r2SCAN+rVV10 run on W(NtBu)2(NMe2)2 adsorbed on Ge(100)-(2×1), with one Cl on each dimer atom, coverage 0.39 per nm², intact (remark: the gap nearly closes, so it's sensitive to the cell and method) finished: smallest interatomic distance between non-bonded adsorbate H and surface Cl atoms = 2.81 Å
r2SCAN+rVV10 run on CoCp2 adsorbed on chlorinated monoclinic HfO2(-111), with 2.3 terminal Cl and 6.9 bridging Cl per nm², not dissociated, surface concentration 0.76E14 cm-2 (remark: the gap nearly closes, so it's sensitive to the cell and method) finished: smallest interatomic distance between non-bonded adsorbate H and surface Cl atoms = 2.72 Å, largest Co-C bond length change upon adsorption = -0.055 Å, largest Δr(C–C) upon adsorption = 0.017 Å